Formula & Symmetry & Functional & Result \\
\hline
tin(II) sulfate & P$\bar{1}$, triclinic & r²SCAN+rVV10 & average QTAIM atomic volume of Sn 21.3 Å^3; average QTAIM atomic volume of S 3.5 Å^3; average QTAIM atomic volume of O 14.8 Å^3 \\
ordered Ta$_{0.75}$Nb$_{0.25}$Te$_2$ & R$\bar{3}$m, rhombohedral & r²SCAN+rVV10 & calculated E$_{gap}$ with SO coupling 0.00 eV \\
Rb2BaMgCl6 & P21/c & r²SCAN + SOC & r2SCAN+SOC band gap 5.99 eV \\
CdTa(BF$_4$)F$_6$ & P2$_1$/c, monoclinic & r²SCAN & ⟨q$_{Bader}$⟩(Cd) 1.64 e; ⟨q$_{Bader}$⟩(Ta) 3.30 e; ⟨q$_{Bader}$⟩(B) 2.53 e; ⟨q$_{Bader}$⟩(F) -0.75 e \\
Li$_4$MgN$_3$H$_3$ & Imm2, orthorhombic & r²SCAN & ⟨q$_{Bader}$⟩(Li) 0.87 e; ⟨q$_{Bader}$⟩(Mg) 1.68 e; ⟨q$_{Bader}$⟩(N) -1.96 e; ⟨q$_{Bader}$⟩(H) 0.25 e \\
Ca$_3$NTe & Pm$\bar{3}$m, cubic & r²SCAN & L* value 38; CIE 1976 a* coordinate 2; colour coordinate b* -23; C*$_{ab}$ 23 \\
K2CuP2O7 & P-421m & r²SCAN+U & E$_f$ -2.29 eV atom⁻¹ \\
Sr$_3$AlP$_3$ & Pnma, orthorhombic & r²SCAN+rVV10 shifted to the HSE06 gap & long-wavelength limit of the optical refractive index n$_∞$ 2.74; ε$_{inf}$ 7.50; n(589 nm) 3.16; long-wavelength birefringence 0.052; birefringence (λ = 589 nm) 0.157; direct absorption onset at α = 1 μm⁻¹ 1.85 eV \\